1. Tl3Ho3PaS8 (R-3m): r2SCAN+rVV10 energy of formation -1.7 eV/atom
2. Mg₂N₄TiZr (P2/m, no. 10): r2SCAN energy of formation -1.5 eV/atom
3. La4Zn3Bi8 (I-42m): r2SCAN+rVV10 energy of formation -0.7 eV/atom
4. Nd₂O₇Ti₂ (P2₁, no. 4): r2SCAN energy of formation -3.6 eV/atom